1. AlNb2Mo (P4/mmm, No. 123): RPA@r²SCAN enthalpy of formation -0.17 eV/atom
2. La9Rh2Sn3 (P-3m1, No. 164): mBEEF (remark: doubtful: it includes the strain energy of another functional's geometry) enthalpy of formation -0.63 eV/atom